Task: estimate the rev-vdW-DF2//r2SCAN+rVV10 result for the reaction [C3H8N]* + Hf(NMe2)4 → NMe2* + [C3H8N]Hf(NMe2)3* (Hf(NMe2)4 = tetrakis(dimethylamido)hafnium) at a full inhibitor layer of trimethylamine (bound by NMe3 → C3H8N* + ½ H2; 3.2 per nm²), less one molecule per cell, on Ru (0001), bare (1.57 nm² cell) (remark: not checked against measurements).
Answer: reaction energy (from the separated reactants to the adsorbed products) -0.11 eV

Task: estimate the RPBE//r2SCAN+rVV10 result for the reaction AsH3(g) → AsH2* + H* (dissociative adsorption; AsH2 goes to the Ge atom and H to the Si atom) at the two atoms of one dimer (bare Si and bare Ge) on clean Si0.5Ge0.5(001)-2×1, strained to the lattice of Si (−2.0%) (2.36 nm² cell) (remark: not checked against measurements; one random arrangement of the alloy).
Answer: reaction energy (from the separated reactants to the product) -1.50 eV

Q: What does rev-vdW-DF2 give for SiHI(ads) → SiI(ads) + H(ads) on the Mo(321) surface (remark: not checked against measurements)?
A: The reaction energy (each species adsorbed separately) is -0.46 eV.

Q: What does rev-vdW-DF2//r2SCAN+rVV10 give for the reaction O-H* + MoCl5 → O-MoCl4* + HCl at a full inhibitor layer of benzenethiol (bound by PhSH + OH* → C6H5S* + H2O; 2.7 per nm²) on amorphous Al2O3 with 7.2×10¹⁴ OH/cm² (1.11 nm² cell) (remark: not checked against measurements; one patch of a glass that a learned potential made; the separated products may be too high; the slab has a lower form)?
A: The reaction energy (from the separated reactants to the separated products) is -0.75 eV.

Task: estimate the rev-vdW-DF2//r2SCAN+rVV10 result for the ligand transfer F* + SiCl2(CH3)2 → Cl* + SiFCl(CH3)2, which hands Cl to a top Al atom (originally bonded to 5 F) on (01-12) surface of α-AlF3 at its pentacoordinate site (1.92 nm² cell) (remark: not checked against measurements; the ligand ends on another atom).
Answer: reaction energy (from the separated reactants to the separated products) -0.08 eV and desorption energy of the gaseous product 0.79 eV

Q: What does RPBE//rev-vdW-DF2 give for the reaction Ru(tmm)* → Ru(CH2C(CH)CH2)* + H* on Al-terminated RuAl(100) (tmm: trimethylenemethane) (remark: this method puts whole depositions too far uphill)?
A: The reaction energy (each species adsorbed separately) is 0.82 eV.

Task: estimate the r2SCAN+rVV10 result for the etch step (*O)3Si(OH) + HF(g) → (*O)2SiF(OH) + *OH (HF breaking the Si-O back bond, with a neighbouring group of the surface as the proton's relay) on amorphous SiO2 with 1.4 free OH per nm² (at the Si that starts bonded to O at 1.62, O at 1.63, O at 1.65 and O at 1.66 Å, whose 1.63 Å bond breaks, 1.45 nm² cell) (remark: not checked against measurements; one patch of a glass that a learned potential made; one site of one small amorphous model; other bonds change too; the surface is metastable, as it has a lower form).
Answer: reaction energy (from the separated reactants to the product) -1.48 eV

Q: What does optB88-vdW//rev-vdW-DF2 give for BBB(ads) → B2(ads) + B(ads) on the Rh(211) surface (remark: not checked against measurements; the surface itself rearranges)?
A: The reaction energy (each species adsorbed separately) is -0.25 eV.

Q: What does ωB97M-V//r2SCAN+rVV10 give for the reaction C4H10O3P* + H* → BuPO3H2 at a full inhibitor layer of butylphosphonic acid (bound by BuPO3H2 + OH* → PC4H10O3* + H2O; 3.3 per nm²) on amorphous HfO2 with 6.7×10¹⁴ OH/cm² (1.19 nm² cell) (remark: r2SCAN+rVV10 missed its lab check on layers' densities and losses; one patch of a glass that a learned potential made; other bonds change too)?
A: The reaction energy (to the adsorbed products) is 0.84 eV, the reaction energy (to the separated products) is 4.18 eV and the desorption energy of the gaseous product is 3.34 eV.

Task: estimate the rev-vdW-DF2 result for the reaction CHCC* → CH* + C2* on Si-terminated IrSi(011) (axes b < a < c) (remark: not checked against measurements).
Answer: reaction energy (each species adsorbed separately) 0.92 eV

Task: estimate the rev-vdW-DF2 result for the reaction Al(CH2CHCH2)(N(CH3)2)* → Al(N(CH3)2)* + CH2CHCH2* on Al/Ir-terminated IrAl(110) (remark: this method puts whole depositions too far uphill).
Answer: reaction energy (each species adsorbed separately) -0.38 eV

Q: What does RPBE//rev-vdW-DF2 give for *CH2C(N)NH → *CH2C(N)N + *H on the Ni/Si-terminated NiSi(111) facet (remark: not checked against measurements)?
A: The reaction energy (each species adsorbed separately) is 0.27 eV.

Task: estimate the RPBE//r2SCAN+rVV10 result for the reaction BCl3(g) → BCl2* + Cl* (dissociative adsorption) at two neighbouring top atoms (bare Si and bare Si) on H-terminated Si(111) except at the reaction site (1.15 nm² cell) (remark: not checked against measurements).
Answer: reaction energy (from the separated reactants to the product) -1.81 eV

Task: estimate the r2SCAN+rVV10 result for the reaction C6H6 → C6H5* + H* (by C-H scission) on bare W(110) (1.13 nm² cell) (remark: not checked against measurements).
Answer: reaction energy (from the separated reactants to the adsorbed products) -3.08 eV

Task: estimate the RPBE//r2SCAN+rVV10 result for the reaction MoCp2H2 → MoH2(C5H5)* + C5H5* (MoCp2H2 = bis(cyclopentadienyl)dihydridomolybdenum) on Pt (111), bare (1.07 nm² cell) (remark: not checked against measurements; its electronic state is in doubt; the path was followed in a higher electronic state).
Answer: reaction energy (from the separated reactants to the adsorbed products) -0.80 eV

Task: estimate the optB88-vdW//rev-vdW-DF2 result for the elementary step Mo(NH3)Br2* → Mo(HBr)(NH2)Br* on β-Mo2N(001) with Mo/N termination (remark: this method puts whole depositions too far uphill).
Answer: reaction energy (each species adsorbed separately) 1.40 eV